compound	space group	system	functional	remark	result
cubic Sc2O3	Ia-3, no. 206	S incorporated on the O sublattice, atoms exchanged with reservoirs of the pure elements	r²SCAN with HSE06 band edges	not checked against measurements	formation energy with Fermi level in mid gap 4.78 eV; most stable charge with Fermi level in mid gap 0.00 e
ordered Sc0.125Al0.875N	Cm, no. 8	interstitial Na, ordered alloy	HSE06	-	distance from the Na atom to its nearest neighbour, N (charge +1) 2.12 Å; distance from the Na atom to its nearest neighbour, N (charge 0) 2.14 Å
monoclinic HfO2	P21/c, no. 14	interstitial Mo, lowest-energy configuration for each charge state	DD-r²SCAN	not checked against measurements	relaxation volume (charge +2, Fermi level at the valence band top) 7.7 Å³; relaxation volume (charge +2, Fermi level at the conduction band bottom) 10.2 Å³
TiN(111) with θ(O) = 1 at the next N sites and θ(H) = 1/3 on top of the O	-	tetrakis(dimethylamido)zirconium adsorbed, 0.93 nm² supercell, gas pressure 10 Pa	transition-state theory on rev-vdW-DF2//r²SCAN+rVV10	not checked against measurements; a lower, reacted state exists	log10 of the equilibrium fractional coverage by the intact molecule, ignoring reactions (250 °C) -9.9
alpha-Al2O3	R-3c, no. 167	F incorporated on the O sublattice, q = -1, F displaced from the lattice site on relaxation, similar to a vacancy–interstitial complex	HSE06	-	distance from F to Al (the nearest Al among the neighbors of F and of its starting site) 1.74 Å; stretching force constant between F and Al (the nearest Al among the neighbors of F and of its starting site) 13.3 eV/Å²; distance from F to Al (the 2nd nearest Al among the neighbors of F and of its starting site) 1.92 Å; stretching force constant between F and Al (the 2nd nearest Al among the neighbors of F and of its starting site) 3.0 eV/Å²; distance from F to O (the nearest O among the neighbors of F and of its starting site) 2.22 Å; stretching force constant between F and O (the nearest O among the neighbors of F and of its starting site) 8.1 eV/Å²
the reaction Ru(C6H6)(tmm)(g) + 10 HCOOH(g) → Ru(s) + 20 CO(g) + 16 H2(g)	-	tmm: trimethylenemethane	ωB97M-V with measured sublimation enthalpies	this method missed its lab check	reaction enthalpy at 298 K 13.79 eV
product complex of the gas-phase abstraction MoH2Cp2 + H → MoHCp2 + H2	-	doublet spin state	PW6B95-D3(BJ)//ωB97X-D3(BJ)	not checked against measurements	enthalpy at 298 K relative to the separated reactants -154.0 kJ/mol
gaseous tris(N,N'-diisopropylformamidinato)indium (In(iPr-fmd)3)	-	N atom (bonded to 2 C and In; one of 6 alike), isolated molecule	r²SCAN ΔSCF on r²SCAN+rVV10 geometries	its lab check passed, but lacked some of these elements	core-level N 1s binding energy (from the vacuum level, calibrated to one measured line) 402.72 eV; core-level N 1s binding-energy shift (relative to N bonded to 3 H in gaseous NH3) -2.80 eV; initial-state part of the N 1s shift (relative to N bonded to 3 H in gaseous NH3) -0.25 eV; final-state (screening) part of the N 1s shift (relative to N bonded to 3 H in gaseous NH3) -2.55 eV